Calculated properties

HSE06-D3(BJ)//r2SCAN+rVV10 run on methylated amorphous SiO2 (a model of SiOCH), with 2.8 Si-CH3 and 1.4 OH per nm², carrying the product of C-H* + RuO4 → C-(RuO4·H)*, reaction RuO2(OH)(μ-O)* + H2 → RuHO2(μ-O)* + H2O, 1.45 nm² surface unit cell (remark: not checked against measurements; one patch of a glass that a learned potential made; the slab may have a lower form) finished: Ea from the adsorbed state = 1.39 eV, ETS relative to the separated reactants = 1.30 eV, reaction energy to the fully separated products, referenced to the separated reactants = -0.27 eV